Compound, Space group, System, Theory, Remark, Activation energy of diffusion at a fixed vacancy concentration [eV]
IrAl, "Pm-3m, cubic", "chromium diffusing by the vacancy mechanism, substitutional on the Ir site, paired with V_Ir", PBEsol on r2SCAN geometries, the same calculation in r2SCAN missed its lab check; an upper bound, 4.93